Computed values

* system of one Se atom and a single unsupported 1H-WSe2 sheet without defects, at the transition state for passing through: RPBE-D3(0) on r2SCAN+rVV10 geometries (remark: bonds of the sheet break open; new bonds form within the sheet; the top is a crossing of two spin states, not a saddle; changing places with one of the sheet's atoms may be far easier) total m_spin 2 Bohr magnetons
* β-Si3N4(0001) with 6.0 NH2 and 6.0 NH per nm², reaction N-H* + N-AlMe(OiPr)* → (N)2Al(OiPr)* + CH4 (later ligand exchange; following N-H* + AlMe2(OiPr) → N-AlMe(OiPr)* + CH4; the grafted Al is bonded to one N and two NH2 of the surface), 1.50 nm² cell: r2SCAN+rVV10 (remark: other bonds change too) length of the new aluminum–nitrogen bond in the reaction product 1.80 Å
* monoclinic ZrO2 in P21/c, La on Zr's site next to La on Zr's site, charge -1, spin 1/2, about C1 symmetry, nucleus: O with 3 Zr at 2.06 to 2.15 Å, 2.56 Å from the atom with the most spin: r2SCAN on HSE06 geometries (remark: this charge is never the stable one; the sign means little, as η is near 1) CQ(¹⁷O) 1.18 MHz
* diamond cubic Si in Fd-3m, Ge on Si's site next to interstitial Cl, net spin 0 μB at charge +1 and 1 μB at charge 0: r2SCAN (remark: the pair isn't bound at some charges; depends on the cell's size) ΔQ in the one-dimensional configuration coordinate diagram (+1/0) 0.50 amu^½ Å, largest atomic displacement between the +1 and 0 charge states 0.05 Å
* vitreous Zn2SiO4, reaction Si-O + CH3OH → Si-OCH3 + H-O of one molecule with one Si-O bond, at one 1.58 Å bond picked for a low transition state, with the attacked Si bonded to 4 O, and the leaving O to 1 Si and 1 Zn at an angle of 136° to the bond: transition-state theory on r2SCAN+rVV10 (remark: not checked against measurements; a learned potential made the glass; other bonds change too; includes the molecule's move from another atom, where it may react more easily; rough, as the saddle's unstable mode wasn't resolved; the attacked bond doesn't fully break; a higher saddle may lie on the way; no tunnelling or back reaction) log10 of the attempt frequency in s⁻¹ at 25 °C, including the zero-point energy factor 13.2, log10 of the attempt frequency in s⁻¹ at 400 °C, including the zero-point energy factor 12.6, log10 of the attempt frequency in s⁻¹ at 900 °C, including the zero-point energy factor 12.4
* amorphous In-Ga-O with In:Ga = 1:2, In atom (bonded to 5 O; 2.55 Å from the defect) at an O vacancy holding one H (charge +1; as H on metal; the missing O was bonded to 3 Ga; nearest metals Ga at 1.6 Å, Ga at 2.8 Å, Ga at 2.9 Å, In at 3.1 Å and Ga at 3.5 Å): HSE06 on r2SCAN geometries (remark: such values missed their lab check, which had only other elements; a learned potential made the glass) C_Q(¹¹⁵In) 352 MHz
* amorphous-phase Ga2O3, O atom (bonded to 3 Ga; 3.03 Å from the defect) at an O vacancy holding one H (charge +1; as H on metal; the missing O was bonded to 3 Ga; nearest metals Ga at 1.9 Å, Ga at 2.0 Å, Ga at 2.4 Å, Ga at 2.8 Å and Ga at 3.6 Å): HSE06 on r2SCAN geometries (remark: such values missed their lab check; a learned potential made the glass) ¹⁷O quadrupole coupling constant (C_Q) 7.53 MHz
* gaseous V(SiMe3)Cl2, name: dichloro(trimethylsilyl)vanadium: ωB97M-V//ωB97X-D3(BJ) (remark: not checked against measurements) adiabatic electron affinity (AEA) 2.46 eV
* amorphous form of ZrF4, reaction Zr* + TMEDA(g) → Zr(TMEDA)* (TMEDA = tetramethylethylenediamine) at a top Zr atom (originally bonded to 6 F), 1.39 nm² cell: r2SCAN+rVV10 (remark: not checked against measurements; one site of one small amorphous model) ΔE_rxn for the ligand-uptake step -2.66 eV
* clean TiN(100), N atom (in C4H12NSi; bonded to 2 C and Si, and to Ti of the surface) of the adsorbed product of the step SiH2(NEt2)2 → SiH2(NEt2)* + NEt2*, coverage 0.86 per nm²: r2SCAN on r2SCAN+rVV10 geometries (remark: the program warned about the relaxation's electronic state; the product may have lower forms; the hole is probably overscreened in this small cell) Q_Bader of N (final state, incl. core-hole charge) -1.33 e, increase in the adsorbate's Bader electron population with the core hole (an overestimate of the charge transfer) 0.49
* hexagonal gallium nitride, complex formed by manganese replacing gallium and lithium in an interstitial position, charge 0, spin 5/2, about Cs symmetry, nucleus: N with 1 Li at 1.94 Å, 3 Ga at 1.94 to 1.95 Å and 1 Mn at 2.15 Å, 2.15 Å from the atom with the most spin: r2SCAN on HSE06 geometries ¹⁴N nuclear quadrupole coupling constant -1.30 MHz, net spin within the atom's Voronoi cell 0.069 electrons
* 3C-silicon carbide, copper replacing carbon, neutral, 3 unpaired electrons, 1e20 defects/cm³: PBEsol (partly with r2SCAN force constants) + T-matrix and Boltzmann transport (remark: the same calculation in r2SCAN missed its lab check; leaves out scattering by the defect's spin or reorientation; may not be converged in the phonon mesh; from a small supercell, whose images affect the defect strongly) κL (300 K, boundary MFP 20 nm) 28.0 W/(m·K), κL (300 K, boundary MFP 100 nm) 58.9 W/(m·K), κL (300 K, boundary MFP 1000 nm) 94.2 W/(m·K)
* Hf(NH3)CpCl3 adsorbed on Hf/N-terminated HfN(100): rev-vdW-DF2 (remark: an adsorbate's ring lies on the surface, and has nearly left its metal) net QTAIM charge on the adsorbate -1.35 e, work function shift on adsorption at 1 adsorbate per 1.54 nm² -0.35 eV, top harmonic vibrational frequency of the adsorbed species 3452 cm^-1
* Y grain-boundary diffusion in the Σ = 11 (113)[1-10] symmetric tilt GB of FCC Rh: PBEsol (remark: the same calculation in r2SCAN missed its lab check) Y–V pair migration energy along [1-10] (Rh sites) 2.71 eV, Y–V pair migration energy along [33-2] (Rh sites) 3.31 eV
* H2O on the Ru(0001) surface at a hexafluoroacetylacetonate precoverage of 1.3 nm⁻², 1.59 nm² cell, hfac: hexafluoroacetylacetonate: optB88-vdW//rev-vdW-DF2 (remark: the same calculation in rev-vdW-DF2 missed its lab check on clean surfaces; the clean surface's cell may differ in width) adsorption energy relative to that on the clean surface (positive = destabilized) -0.59 eV
* decomposition of RhCl(CO)2* to Rh(CO)2* + Cl* over Al/Rh-terminated RhAl(110) in the presence of coadsorbed CH3 (5.9 nm⁻²), 1.01 nm² cell: harmonic transition-state theory on r2SCAN+rVV10//rev-vdW-DF2 (remark: the same calculation in rev-vdW-DF2 missed its lab check on clean surfaces' barriers; it may split as it lands; no saddle, as the path falls straight to the products; may be too fast, as any rise to the separated fragments isn't counted) log10 of the forward rate coefficient in s⁻¹ at 200 °C 13.0, log10 of the forward rate coefficient in s⁻¹ at 300 °C 13.1, log10 of the forward rate coefficient in s⁻¹ at 400 °C 13.1